{"formula": "Sr3W2O9", "sg": "R-3c", "xc": "HSE06", "computed minimum direct band gap [eV]": 4.24, "computed electronic band gap Eg with SOC included [eV]": 4.15, "crystal density [g/cm³]": 7.12, "signed distance to the hull of all other phases (positive above) [meV/atom]": 31}
{"formula": "Ti2FeSi2", "sg": "#12", "xc": "r2SCAN+rVV10", "Ep,mid/Ep,max of the three principal plasma energies": 0.94, "solar absorptance αs (flat surface) [%]": 46, "luminous transmittance in daylight (10 nm film) [%]": 24, "negative of the ratio of the real to the imaginary part of the permittivity at 633 nm": 0.00, "power reflection coefficient at 633 nm [%]": 53, "reflectance difference between polarizations at 633 nm [points]": 5}